Calculated properties

## monoclinic HfO$_2$, nickel at the hafnium position, charge -2, spin 1, about C1 symmetry, nucleus: O with 3 Hf at 2.10 to 2.19 Å and 1 Ni at 2.20 Å, 2.2 Å from the atom with the most spin
DD-PBE0 on HSE06 geometries results
isotropic hyperfine interaction with the oxygen-17 nucleus: -15.5 MHz
b(¹⁷O) in A∥ = a + 2b: -3.09 MHz
eQV_zz/h at the ¹⁷O nucleus: -1.14 MHz
N↑ − N↓ in the atom's Voronoi cell: 0.029 electrons

## α-Al$_2$O$_3$ in No. 167, arsenic at the aluminum position, charge +1, spin 1/2, about C3 symmetry, nucleus: O with 4 Al at 1.86 to 1.98 Å, 4.17 Å from the atom with the most spin, mean of 3 alike
PBEsol on HSE06 geometries results
remark: this charge is never the stable one
isotropic hyperfine interaction with the oxygen-17 nucleus: -4.72 MHz
b(¹⁷O) in A∥ = a + 2b: -1.22 MHz
eQV_zz/h at the ¹⁷O nucleus: 2.10 MHz
N↑ − N↓ in the atom's Voronoi cell: 0.008 electrons